First-principles data

| crystal | space group | case | method | remark | result |
|---|---|---|---|---|---|
| rhombohedral LaAlO$_{3}$ | - | (V$_\text{Al}$ + N$_\text{O}$) complex, in its lowest form at each charge | DD-r2SCAN | rough, as the host's stress is far from linear; not checked against measurements | relaxation volume (charge +1, Fermi level at the valence band top) 5.3 Å³; relaxation volume (charge +1, Fermi level at the conduction band bottom) 3.9 Å³ |
| cubic Y2O3 | Ia-3 | vanadium (V, which isn't a vacancy) on Y's site, in its lowest form at each charge | HSE06 | not checked against measurements | relaxation volume (charge 0) -12.2 Å³ |
| beta-Ga$_{2}$O$_{3}$ | - | (Zn$_\text{Ga}$ + Ti$_\text{Ga}$) complex, in its lowest form at each charge | HSE06 | not checked against measurements | relaxation volume (charge 0) 4.7 Å³; slope of the formation energy with tensile biaxial strain in the (001) plane (charge 0) -76 meV/%; slope of the formation energy with tensile strain under uniaxial stress along [100] (charge 0) -16 meV/% |
| 4H-SiC | P6$_{3}$mc, no. 186 | (Sc$_\text{Si}$ + B$_\text{Si}$) complex, in its lowest form at each charge | DD-r2SCAN | the pair may not be bound; not checked against measurements | relaxation volume (charge -2, Fermi level at the valence band top) 4.0 Å³; relaxation volume (charge -2, Fermi level at the conduction band bottom) 3.0 Å³; slope of the formation energy with tensile biaxial strain in the (001) plane (charge -2, Fermi level at the valence band top) -115 meV/%; slope of the formation energy with tensile strain under uniaxial stress along [100] (charge -2, Fermi level at the valence band top, minimum over orientations) -51 meV/%; slope of the formation energy with tensile strain under uniaxial stress along [100] (charge -2, Fermi level at the valence band top, maximum over orientations) -35 meV/% |
| diamond-cubic Ge | Fd$\bar{3}$m, no. 227 | (V$_\text{Ge}$ + Al$_\text{Ge}$) complex, in its lowest form at each charge | r2SCAN | - | relaxation volume (charge -2, Fermi level at the valence band top) -27.0 Å³; relaxation volume (charge -2, Fermi level at the conduction band bottom) -41.9 Å³; slope of the formation energy with tensile biaxial strain in the (001) plane (charge -2, Fermi level at the valence band top, minimum over orientations) 134 meV/%; slope of the formation energy with tensile biaxial strain in the (001) plane (charge -2, Fermi level at the valence band top, maximum over orientations) 169 meV/%; slope of the formation energy with tensile strain under uniaxial stress along [110] (charge -2, Fermi level at the valence band top, minimum over orientations) -18 meV/%; slope of the formation energy with tensile strain under uniaxial stress along [110] (charge -2, Fermi level at the valence band top, maximum over orientations) 149 meV/% |
| sinoite (Si$_{2}$N$_{2}$O) | - | vanadium on the Si site, in its lowest form at each charge | r2SCAN | not checked against measurements | relaxation volume (charge -1, Fermi level at the valence band top) 12.6 Å³; relaxation volume (charge -1, Fermi level at the conduction band bottom) 1.9 Å³ |
| sapphire (Al$_{2}$O$_{3}$) | - | (V$_\text{Al}$ + Hf$_\text{Al}$) complex, in its lowest form at each charge | DD-r2SCAN | not checked against measurements | relaxation volume (charge -1, Fermi level at the valence band top) 13.0 Å³; relaxation volume (charge -1, Fermi level at the conduction band bottom) 5.0 Å³ |
| bixbyite In$_{2}$O$_{3}$ | Ia$\bar{3}$, no. 206 | (Zn$_\text{In}$ + Zn$_\text{In}$) complex, in its lowest form at each charge | DD-r2SCAN | the pair may not be bound; not checked against measurements | relaxation volume (charge -2, Fermi level at the valence band top) -5.4 Å³; relaxation volume (charge -2, Fermi level at the conduction band bottom) -16.8 Å³; slope of the formation energy with tensile biaxial strain in the (001) plane (charge -2, Fermi level at the valence band top, minimum over orientations) 59 meV/%; slope of the formation energy with tensile biaxial strain in the (001) plane (charge -2, Fermi level at the valence band top, maximum over orientations) 66 meV/%; slope of the formation energy with tensile strain under uniaxial stress along [110] (charge -2, Fermi level at the valence band top, minimum over orientations) 11 meV/%; slope of the formation energy with tensile strain under uniaxial stress along [110] (charge -2, Fermi level at the valence band top, maximum over orientations) 30 meV/% |
| low quartz (SiO$_{2}$) | - | (O$_\text{i}$ + S$_\text{O}$) complex, in its lowest form at each charge | r2SCAN | not checked against measurements | relaxation volume (charge -2, Fermi level at the valence band top) 53.6 Å³; relaxation volume (charge -2, Fermi level at the conduction band bottom) 23.7 Å³; slope of the formation energy with tensile biaxial strain in the (001) plane (charge -2, Fermi level at the valence band top) -239 meV/%; slope of the formation energy with tensile strain under uniaxial stress along [100] (charge -2, Fermi level at the valence band top, minimum over orientations) -127 meV/%; slope of the formation energy with tensile strain under uniaxial stress along [100] (charge -2, Fermi level at the valence band top, maximum over orientations) -46 meV/% |
| bcc Fe | - | Cr$_\text{Fe}$ defect | PBEsol | the same calculation in RPBE missed its lab check | relaxation volume 1.4 Å³; slope of the formation energy with tensile biaxial strain in the (110) plane -24 meV/%; slope of the formation energy with tensile strain under uniaxial stress along [100] -6 meV/% |
| BN | F$\bar{4}$3m, no. 216 | (V$_\text{B}$ + Hf$_\text{B}$) complex, in the lowest form on its migration path | PBEsol | not checked against measurements | relaxation volume (charge -2, Fermi level at the valence band top) 15.8 Å³; relaxation volume (charge -2, Fermi level at the conduction band bottom) 14.9 Å³ |
| HfO2 | Pca21 | S on O's site next to a vacancy of O, in the lowest form on its migration path | HSE06 | a rival form or path lies close; not checked against measurements | relaxation volume (charge 0) 6.9 Å³ |